a (010)-oriented orthorhombic La3ScO6 surface (space group Amm2) (18.7 Å film) was studied in HSE06 hybrid DFT, where its ionization energy equals 5.55 eV.
A sheet of ZrSnS4 (space group Cm) (2 layers) was studied in HSE06+D3, where its ionization energy equals 7.25 eV.
Within HSE06 hybrid DFT, a (110)-oriented tetragonal RbK2H2F surface (space group I4/mmm) (8.4 Å film) is found to have an ionization energy of 4.28 eV.
Within DFT (PBEsol), a (010)-oriented monoclinic RhAsTe surface (space group P2_1/c) (6.2 Å film) is found to have an ionization energy of 4.69 eV.
A (001) film of RaCrS2 (about 9 Å thick (on the ordered crystal's own axes), with Te for the outermost S) was studied in HSE06 hybrid DFT, where its ionization energy equals 5.07 eV.
Within HSE06 hybrid DFT, a (11-20)-oriented hexagonal NaBeP surface (space group P6_3/mmc) (3.7 Å film) is found to have an ionization energy of 4.33 eV.
The (11-20) surface of KNCO (space group R3m) (8.3 Å film) was studied in HSE06 hybrid DFT, where its ionization energy equals 6.60 eV.
Within DFT-LDA, a (100)-oriented tetragonal AgHg2AlS4 surface (space group I-42m) (8.6 Å film) is found to have an ionization energy of 6.22 eV.
An atomically thin sheet of monoclinic HfSSe (space group P2_1/m) (2 layers) was studied in MGGAC, where its ionization energy equals 6.53 eV.
The (100) surface of Cd5SSe4 (space group I-4) (9.5 Å film) was studied in HISS, where its ionization energy equals 6.46 eV.
Within HSE12+SOC, a (100)-oriented orthorhombic Rb2MgClBr3 surface (space group Immm) (12.5 Å film) is found to have an ionization energy of 6.54 eV.
A sheet of SrTl2O2 (space group R-3m) (3 layers) was studied in DFT-LDA, where its ionization energy equals 5.24 eV.
Within r2SCAN+D3(BJ), an atomically thin sheet of monoclinic In2Sb4Se4Te5 (space group Cm) (2 layers) is found to have an ionization energy of 5.28 eV.
Within DFT-LDA, a (110)-oriented tetragonal ZnSnBi2 surface (space group I-42d) (9.1 Å film) is found to have an ionization energy of 4.47 eV.
Within HSE06 hybrid DFT, a (100)-oriented tetragonal Na2MgSnSe4 surface (space group I-4) (13.8 Å film) is found to have an ionization energy of 6.41 eV.
Within DFT-LDA, a (100)-oriented orthorhombic LaCN2F surface (space group Cmcm) (5.8 Å film) is found to have an ionization energy of 5.05 eV.